Relaxed structures from a DFT study of the aqueous equilibrium [Hf(C5H7O2)(OH)3(H2O)] + C5H8O2 ⇌ [Hf(C5H7O2)2(OH)2(H2O)] + H2O; ligand, in any protonation state: acetylacetonate

They can include metastable forms and fragments. Learned potentials proposed many of the starting structures.

A dissolved species (10 C, 16 H, 1 Hf and 6 O atoms, singlet), relaxed in B3LYP-D4 in a continuum of water:
33
pbc="F F F"
Hf 1.412 0.767 -0.571
C 2.852 -2.447 2.196
C 1.976 -1.868 1.126
O 2.266 -0.668 0.75
C 0.922 -2.614 0.585
C 0.09 -2.161 -0.459
C -0.982 -3.052 -1.014
O 0.198 -1.001 -0.988
H 2.555 -3.466 2.472
H 2.815 -1.796 3.085
H 3.897 -2.45 1.844
H 0.756 -3.619 0.971
H -1.014 -4.029 -0.516
H -1.958 -2.55 -0.907
H -0.81 -3.194 -2.094
C -1.985 2.914 -2.548
C -1.284 2.242 -1.406
O -0.075 1.855 -1.638
C -1.929 2.067 -0.175
C -1.319 1.494 0.958
C -2.071 1.392 2.253
O -0.121 1.044 0.959
H -2.01 2.229 -3.411
H -3.007 3.217 -2.289
H -1.405 3.8 -2.856
H -2.952 2.426 -0.079
H -2.117 0.333 2.559
H -3.088 1.797 2.18
H -1.514 1.93 3.037
O 2.519 2.256 0.188
O 2.506 0.478 -2.223
H 2.538 2.663 1.063
H 2.339 0.014 -3.053

A dissolved species (10 C, 18 H, 1 Hf and 7 O atoms, singlet), relaxed in B3LYP-D4 in a continuum of water:
36
pbc="F F F"
Hf -0.444 1.576 -0.298
C 0.686 -1.486 2.874
C -0.274 -0.699 2.029
O 0.234 0.222 1.304
C -1.651 -0.978 2.065
C -2.588 -0.224 1.348
C -4.058 -0.504 1.484
O -2.271 0.735 0.554
H 1.438 -1.957 2.22
H 0.183 -2.258 3.47
H 1.227 -0.798 3.545
H -2.008 -1.777 2.713
H -4.57 0.409 1.83
H -4.264 -1.326 2.18
H -4.472 -0.75 0.492
C 0.055 -2.318 -2.479
C 0.538 -1.065 -1.81
O -0.366 -0.194 -1.522
C 1.899 -0.881 -1.537
C 2.445 0.289 -0.964
C 3.934 0.413 -0.799
O 1.75 1.281 -0.568
H -0.475 -2.053 -3.408
H 0.873 -3.012 -2.707
H -0.677 -2.816 -1.821
H 2.589 -1.67 -1.833
H 4.283 1.313 -1.332
H 4.167 0.559 0.268
H 4.473 -0.467 -1.174
O -1.971 2.525 -1.312
O -0.06 3.09 0.988
O 0.408 2.806 -2.105
H -2.848 2.282 -0.984
H 0.608 3.055 1.685
H 1.332 3.098 -2.042
H -0.124 3.579 -2.354

A dissolved species (10 C, 18 H, 1 Hf and 7 O atoms, singlet), relaxed in B3LYP-D4 in a continuum of water:
36
pbc="F F F"
Hf 0.012 -1.202 1.259
C 2.1 -2.084 -2.693
C 0.999 -1.601 -1.791
O 1.108 -1.902 -0.556
C -0.076 -0.862 -2.332
C -1.191 -0.44 -1.597
C -2.32 0.283 -2.27
O -1.325 -0.643 -0.333
H 3.055 -1.647 -2.355
H 2.194 -3.178 -2.598
H 1.929 -1.819 -3.743
H -0.063 -0.656 -3.401
H -3.259 -0.269 -2.101
H -2.155 0.406 -3.348
H -2.439 1.274 -1.801
C -1.787 2.625 2.866
C -0.818 1.823 2.044
O -0.804 0.558 2.27
C 0.013 2.452 1.11
C 1.023 1.761 0.418
C 1.973 2.496 -0.484
O 1.203 0.5 0.523
H -2.807 2.244 2.698
H -1.75 3.695 2.626
H -1.561 2.48 3.935
H -0.071 3.529 0.975
H 3.006 2.325 -0.141
H 1.895 2.078 -1.501
H 1.771 3.574 -0.515
O 1.637 -1.68 2.367
O -1.362 -1.969 2.594
O -0.442 -3.445 0.762
H 2.546 -1.484 2.107
H -1.737 -1.295 3.178
H 0.251 -3.953 0.31
H -0.745 -3.974 1.517

A dissolved species (10 C, 18 H, 1 Hf and 7 O atoms, singlet), relaxed in B3LYP-D4 in a continuum of water:
36
pbc="F F F"
Hf -1.247 0.263 -1.15
C 0.762 -2.98 1.212
C 0.654 -1.977 0.1
O -0.501 -1.431 -0.055
C 1.761 -1.684 -0.705
C 1.732 -0.801 -1.808
C 2.963 -0.624 -2.652
O 0.708 -0.125 -2.155
H 1.763 -3.422 1.282
H 0.017 -3.778 1.055
H 0.509 -2.487 2.165
H 2.693 -2.208 -0.5
H 3.276 0.433 -2.609
H 3.792 -1.263 -2.325
H 2.718 -0.845 -3.704
C -2.889 1.33 2.936
C -1.823 1.265 1.88
O -2.205 0.856 0.723
C -0.508 1.646 2.171
C 0.492 1.71 1.185
C 1.867 2.211 1.523
O 0.296 1.369 -0.03
H -3.336 0.33 3.063
H -3.694 2.002 2.597
H -2.501 1.683 3.9
H -0.267 1.967 3.183
H 2.107 3.075 0.882
H 2.601 1.422 1.291
H 1.96 2.499 2.577
O -1.451 1.925 -2.284
O -3.204 -0.365 -1.347
O -1.491 -1.113 -3.035
H -0.737 2.55 -2.472
H -3.77 -0.076 -0.618
H -0.753 -1.697 -3.274
H -2.293 -1.659 -3.001

A dissolved species with 12 outer waters (10 C, 40 H, 1 Hf and 18 O atoms, singlet), relaxed in B3LYP-D4 in a continuum of water:
69
pbc="F F F"
Hf -0.568 0.165 0.265
C 0.643 -3.169 3.003
C -0.071 -2.564 1.835
O 0.238 -1.338 1.555
C -1 -3.307 1.101
C -1.627 -2.85 -0.074
C -2.519 -3.762 -0.86
O -1.459 -1.668 -0.54
H 0.332 -4.204 3.188
H 0.45 -2.557 3.9
H 1.729 -3.138 2.82
H -1.2 -4.329 1.42
H -2.67 -4.727 -0.36
H -3.49 -3.268 -1.025
H -2.071 -3.932 -1.853
C -3.735 2.123 -2.231
C -3.194 1.408 -1.032
O -1.905 1.284 -0.979
C -4.057 0.93 -0.042
C -3.63 0.321 1.155
C -4.625 -0.082 2.202
O -2.4 0.089 1.418
H -3.379 1.619 -3.144
H -4.831 2.158 -2.23
H -3.336 3.151 -2.253
H -5.125 1.087 -0.181
H -4.529 -1.164 2.388
H -5.656 0.153 1.911
H -4.381 0.431 3.147
O 0.202 1.583 1.436
O 0.804 0.18 -1.224
H 0.277 1.702 2.413
H 0.579 0.059 -2.176
O 2.832 -1.665 -0.816
H 2.061 -1.063 -0.957
H 3.106 -1.46 0.099
O 2.382 -0.212 4.657
H 1.897 -0.997 4.953
H 2.67 -0.429 3.738
O 4.259 -0.162 -2.682
H 3.9 0.698 -2.368
H 3.869 -0.798 -2.036
O -2.08 -1.255 -3.302
H -1.274 -0.781 -3.598
H -1.932 -1.389 -2.345
O 2.962 -0.679 1.971
H 2.011 -0.881 1.844
H 3.048 0.259 1.677
O 2.711 -0.374 -4.933
H 3.076 0.249 -5.579
H 3.314 -0.313 -4.146
O -0.484 2.713 -3.009
H 0.288 3.132 -2.6
H -0.944 2.263 -2.268
O 2.873 1.99 1.197
H 1.887 1.874 1.222
H 3.057 2.115 0.239
O 2.836 1.959 -1.569
H 2.036 1.377 -1.462
H 2.536 2.735 -2.065
O 2.865 3.696 3.343
H 2.605 4.591 3.078
H 2.969 3.197 2.496
O 0.75 1.989 4.1
H 1.44 2.668 3.927
H 1.268 1.187 4.347
O 0.222 0.182 -3.934
H 1.108 0.056 -4.354
H 0.081 1.147 -3.814

A dissolved species with 12 outer waters (10 C, 40 H, 1 Hf and 18 O atoms, singlet), relaxed in B3LYP-D4 in a continuum of water:
69
pbc="F F F"
Hf -0.38 -0.362 -0.185
C 0.14 -3.835 2.594
C -0.37 -3.132 1.374
O 0.131 -1.958 1.141
C -1.318 -3.744 0.551
C -1.801 -3.188 -0.651
C -2.739 -3.963 -1.527
O -1.469 -2.022 -1.059
H -0.357 -4.8 2.75
H -0.013 -3.19 3.475
H 1.226 -3.994 2.497
H -1.665 -4.737 0.829
H -2.976 -4.951 -1.115
H -3.667 -3.383 -1.659
H -2.286 -4.077 -2.525
C -3.223 2.062 -2.633
C -2.808 1.263 -1.436
O -1.58 0.871 -1.42
C -3.721 0.974 -0.414
C -3.386 0.289 0.767
C -4.41 0.086 1.842
O -2.21 -0.172 1.001
H -3.123 1.433 -3.534
H -4.256 2.423 -2.556
H -2.536 2.914 -2.757
H -4.741 1.338 -0.521
H -4.437 -0.979 2.123
H -5.408 0.417 1.531
H -4.104 0.649 2.739
O 0.56 1.025 0.943
O 1.005 -0.447 -1.656
H 0.606 1.059 1.925
H 0.783 -0.773 -2.561
O 3.752 -0.646 -1.554
H 2.763 -0.617 -1.549
H 4.006 -0.694 -0.609
O 1.256 2.204 -2.527
H 1.196 1.277 -2.193
H 0.83 2.737 -1.815
O 2.892 3.087 3.323
H 2.489 3.967 3.288
H 3.053 2.84 2.381
O 0.112 3.449 -0.307
H 0.728 4.094 0.072
H 0.242 2.629 0.229
O -0.168 1.571 -4.779
H -1.105 1.782 -4.647
H 0.288 1.917 -3.972
O 4.326 -0.414 1.215
H 3.994 0.521 1.147
H 5.237 -0.353 1.539
O 2.318 -1.294 2.896
H 1.602 -1.535 2.274
H 3.075 -1.034 2.321
O 3.142 1.981 0.832
H 2.222 1.628 0.746
H 3.443 2.175 -0.089
O 0.254 -1.1 -4.23
H 0.087 -0.167 -4.512
H 0.962 -1.416 -4.81
O 3.946 2.142 -1.81
H 3.042 2.306 -2.166
H 4.002 1.157 -1.803
O 1.067 1.003 3.692
H 1.621 0.205 3.501
H 1.681 1.772 3.664
O -1.467 -0.252 3.771
H -1.719 -0.281 2.827
H -0.634 0.26 3.783

A dissolved species with 12 outer waters (10 C, 42 H, 1 Hf and 19 O atoms, singlet), relaxed in B3LYP-D4 in a continuum of water:
72
pbc="F F F"
Hf 0.346 -0.076 -0.447
C 2.069 -3.393 2.127
C 0.972 -2.565 1.525
O 1.324 -1.46 0.98
C -0.363 -2.991 1.601
C -1.447 -2.187 1.221
C -2.847 -2.629 1.534
O -1.32 -1.052 0.63
H 2.861 -3.546 1.377
H 1.706 -4.362 2.49
H 2.52 -2.839 2.967
H -0.573 -3.944 2.081
H -3.291 -1.935 2.267
H -2.873 -3.646 1.944
H -3.464 -2.577 0.624
C 0.609 -4.209 -2.29
C 1.115 -2.863 -1.86
O 0.228 -1.986 -1.555
C 2.497 -2.612 -1.822
C 3.051 -1.359 -1.521
C 4.533 -1.136 -1.589
O 2.347 -0.34 -1.185
H -0.005 -4.094 -3.198
H 1.425 -4.913 -2.491
H -0.048 -4.615 -1.505
H 3.173 -3.417 -2.105
H 4.744 -0.316 -2.295
H 4.889 -0.809 -0.598
H 5.079 -2.036 -1.898
O -1.25 0.463 -1.619
O 0.407 1.227 1.165
O 1.016 1.805 -1.518
H -2.052 -0.075 -1.554
H 0.395 0.825 2.059
H 1.981 2.033 -1.459
H 0.537 2.668 -1.416
O -2.289 2.829 -2.362
H -1.573 3.467 -2.175
H -1.877 1.949 -2.14
O -0.151 4.238 -1.202
H -0.378 4.174 -0.24
H 0.484 4.964 -1.289
O -3.731 0.416 0.694
H -3.583 1.378 0.526
H -2.838 0.008 0.714
O 3.34 -0.174 2.447
H 3.324 0.754 2.129
H 2.776 -0.654 1.803
O -4.286 -0.761 -1.694
H -4.367 -0.064 -2.361
H -4.168 -0.285 -0.83
O 3.582 2.615 -1.174
H 3.436 2.589 -0.195
H 4.199 1.889 -1.354
O -3.357 3.089 0.16
H -2.527 3.299 0.65
H -3.066 3.034 -0.786
O -0.888 3.534 1.297
H -0.399 2.657 1.302
H -0.685 3.972 2.136
O 0.819 0.092 3.741
H 1.759 -0.01 3.469
H 0.834 0.749 4.452
O 2.82 2.395 1.423
H 1.89 2.05 1.309
H 2.752 3.166 2.006
O -2.437 -2.805 -2.202
H -1.556 -2.468 -1.939
H -3.061 -2.07 -2.016
O -5.352 4.932 0.575
H -4.614 4.297 0.403
H -5.127 5.718 0.055

A dissolved species with 12 outer waters (10 C, 42 H, 1 Hf and 19 O atoms, singlet), relaxed in B3LYP-D4 in a continuum of water:
72
pbc="F F F"
Hf -1.093 -0.823 -0.129
C -0.302 -4.572 2.235
C -0.957 -3.244 1.992
O -0.66 -2.668 0.88
C -1.824 -2.685 2.936
C -2.454 -1.445 2.74
C -3.331 -0.854 3.804
O -2.311 -0.75 1.675
H -0.552 -5.256 1.408
H -0.608 -5.018 3.189
H 0.793 -4.439 2.225
H -2.012 -3.227 3.861
H -2.863 0.075 4.169
H -3.48 -1.539 4.649
H -4.305 -0.578 3.369
C -1.173 -3.87 -3.459
C -0.518 -2.921 -2.498
O -1.308 -2.236 -1.758
C 0.881 -2.809 -2.457
C 1.588 -1.979 -1.566
C 3.088 -1.93 -1.623
O 1.032 -1.244 -0.678
H -1.853 -3.305 -4.118
H -0.444 -4.419 -4.068
H -1.792 -4.585 -2.893
H 1.461 -3.419 -3.148
H 3.41 -0.881 -1.726
H 3.5 -2.302 -0.671
H 3.493 -2.526 -2.45
O -2.937 -0.139 -0.813
O -0.148 0.659 0.941
O -0.551 0.599 -1.882
H -3.64 -0.23 -0.154
H 0.685 0.996 0.581
H 0.301 1.107 -1.727
H -1.243 1.284 -2.046
O 3.264 1.782 0.721
H 2.783 1.779 -0.138
H 3.108 0.884 1.095
O 2.697 1.282 -4.011
H 2.747 1.979 -4.682
H 1.898 0.749 -4.249
O 1.698 1.965 -1.558
H 1.428 2.912 -1.494
H 2.126 1.841 -2.441
O -0.321 2.156 4.735
H 0.316 2.766 5.137
H -0.515 2.542 3.845
O 0.827 4.514 -1.04
H -0.144 4.461 -0.821
H 0.938 5.291 -1.607
O -0.744 3.008 2.135
H 0.152 3.404 1.99
H -0.648 2.108 1.727
O 2.7 -0.798 1.645
H 2.096 -0.598 2.393
H 2.1 -0.984 0.893
O 1.774 3.988 1.553
H 1.54 4.304 0.653
H 2.318 3.183 1.38
O 0.632 -0.163 3.43
H 0.255 0.108 2.557
H 0.44 0.606 4.008
O 0.412 -0.205 -4.402
H 0.694 -1.127 -4.282
H -0.018 0.017 -3.546
O -1.726 4.202 -0.226
H -1.506 3.772 0.632
H -2.137 3.501 -0.781
O -2.737 2.227 -1.896
H -3.009 1.354 -1.48
H -3.31 2.362 -2.665
